Computed values

[DFT (r2SCAN)] Mg6In2Ga (space group P-62m), Cd substituting for In, 1 in 6: lattice constant a = 8.008 Å, lattice constant c = 3.502 Å, mean distance from the doped site to its 11 nearest neighbours = 3.091 Å, change in volume per atom = -0.279 %
[DFT (PBEsol)] orthorhombic EuF3, titanium substitutional on europium, doped with 25% titanium: lattice constant a = 6.153 Å, lattice constant b = 6.868 Å, lattice constant c = 4.686 Å, mean distance from the doped site to its 9 nearest neighbours = 2.160 Å, change in volume per atom = -1.485 %
[DFT (r2SCAN)] Au6 Pd7 Sn3 (space group No. 123): lattice constant a = 4.025 Å, lattice constant c = 16.64 Å
[DFT (PBEsol)] Ca1 Fe6 Ge6 (space group No. 191), platinum substitutional on iron, site fraction 1/18 (remark: doubtful): lattice constant a = 5.020 Å, lattice constant c = 8.021 Å, mean distance from the doped site to its 10 nearest neighbours = 2.610 Å, change in volume per atom = 1.459 %
[r²SCAN+rVV10] CdSn2Se3 (space group I4/mmm): lattice constant a = 4.191 Å, lattice constant c = 17.54 Å, density = 6.325 g/cm³, mean distance to the nearest neighbour = 2.819 Å, mean distance from Se to its 6 nearest neighbours = 2.950 Å
[r²SCAN+rVV10] Nb2W2S5Se3 (space group P1), Sb substituting for Se (site 3 of 3), 1 in 6: lattice constant a = 3.315 Å, lattice constant b = 5.745 Å, lattice constant c = 13.02 Å, mean distance from the doped site to its 3 nearest neighbours = 2.773 Å, change in volume per atom = 1.018 %
[DFT (r2SCAN)] ordered Sn0.125Ge0.875 (space group No. 44), aluminum substitutional on germanium (site 7 of 7), site fraction 1/28: lattice constant a = 4.074 Å, lattice constant b = 26.96 Å, lattice constant c = 7.078 Å, mean distance from the doped site to its 4 nearest neighbours = 2.473 Å, change in volume per atom = 0.025 %
[DFT (r2SCAN)] Cu3 Nb1 S2 Te2 (space group No. 35): lattice constant a = 7.961 Å, lattice constant b = 8.290 Å, lattice constant c = 5.693 Å
[DFT (r2SCAN)] infinite-layer SrCuO2, aluminum substitutional on copper, doped with 8.33% aluminum: lattice constant a = 3.914 Å, lattice constant c = 3.439 Å, mean distance from the doped site to its 4 nearest neighbours = 1.844 Å, change in volume per atom = 0.147 %
[DFT (r2SCAN)] F7 In3 Se1, free-standing 2D crystal: lattice constant a = 6.849 Å, height between the outermost atoms = 2.873 Å
[DFT (PBEsol)] Co2 Mo2 Ru3 (space group No. 156), tungsten substitutional on molybdenum (site 2 of 4), doped with 8.33% tungsten: lattice constant a = 2.688 Å, lattice constant c = 29.48 Å, mean distance from the doped site to its 12 nearest neighbours = 2.739 Å, change in volume per atom = 0.129 %
[DFT (r2SCAN)] Ac1 Br6 In2 Rb1 (space group No. 146), mercury substitutional on indium (site 1 of 2), site fraction 1/6: lattice constant a = 8.302 Å, lattice constant c = 21.22 Å, mean distance from the doped site to its 6 nearest neighbours = 3.211 Å, change in volume per atom = -1.147 %
[DFT (r2SCAN)] Ru3 Sc2 Sn1 (space group No. 164): lattice constant a = 4.550 Å, lattice constant c = 5.431 Å
[DFT (PBEsol)] Al6 Ni1 Ti1 (space group No. 12): lattice constant a = 9.040 Å, lattice constant b = 3.905 Å, lattice constant c = 7.287 Å, density = 3.756 g/cm³, mean distance to the nearest neighbour = 2.620 Å, β of the conventional cell = 112.6 °
[DFT (PBEsol)] Cr1 Nb1 Ni14 (space group No. 123): lattice constant a = 4.976 Å, lattice constant c = 6.977 Å
[DFT (r2SCAN)] Al1 As6 In7 P2 (space group No. 25): lattice constant a = 4.239 Å, lattice constant b = 8.538 Å, lattice constant c = 11.93 Å